Computed values

Compound	Space group	Theory	Result
orthorhombic Ti3GaB4	Pmmm, no. 47	r²SCAN	resistivity times mean free path along worst axis 28.5 ×10⁻¹⁶ Ω m²
rhombohedral Ir3Te2Se6	R-3, no. 148	r²SCAN	resistivity times mean free path along worst axis 56.6 ×10⁻¹⁶ Ω m²
tetragonal Y2ScAg3	P4/mmm, no. 123	r²SCAN	resistivity times mean free path along worst axis 15.0 ×10⁻¹⁶ Ω m²
tetragonal CaRhP	I41md, no. 109	r²SCAN	resistivity times mean free path along worst axis 32.6 ×10⁻¹⁶ Ω m²
orthorhombic HfFeB2	Pnma, no. 62	r²SCAN	resistivity times mean free path along worst axis 24.5 ×10⁻¹⁶ Ω m²; spin polarisation of current -9 %
monoclinic La5Se5S	C2/m, no. 12	r²SCAN+rVV10	resistivity times mean free path along worst axis 37.7 ×10⁻¹⁶ Ω m²
monoclinic Th2CoAu	P21/m, no. 11	r²SCAN	resistivity times mean free path along worst axis 18.4 ×10⁻¹⁶ Ω m²
Ta2WAu	Cmmm	r²SCAN	resistivity times mean free path along worst axis 20.5 ×10⁻¹⁶ Ω m²
BaAgGa2Sn	Imm2	r²SCAN	resistivity times mean free path along worst axis 28.9 ×10⁻¹⁶ Ω m²
Ta4Rh3Pd9	P-6m2	r²SCAN	resistivity times mean free path along worst axis 47.6 ×10⁻¹⁶ Ω m²
Mg6CuIn3	P21/m	r²SCAN	resistivity times mean free path along worst axis 19.3 ×10⁻¹⁶ Ω m²
hexagonal YZrRu	P-62m, no. 189	r²SCAN	resistivity times mean free path along worst axis 22.6 ×10⁻¹⁶ Ω m²
orthorhombic Au5In3	Cmmm, no. 65	r²SCAN	resistivity times mean free path along worst axis 11.5 ×10⁻¹⁶ Ω m²
tetragonal Zr4RhPd	P4/mmm, no. 123	r²SCAN	resistivity times mean free path along worst axis 17.5 ×10⁻¹⁶ Ω m²
hexagonal Rh6Sn3B2Bi2	P-62m, no. 189	r²SCAN	resistivity times mean free path along worst axis 32.5 ×10⁻¹⁶ Ω m²
rhombohedral Ti2Pt3Zn2	R-3m, no. 166	r²SCAN	resistivity times mean free path along worst axis 28.7 ×10⁻¹⁶ Ω m²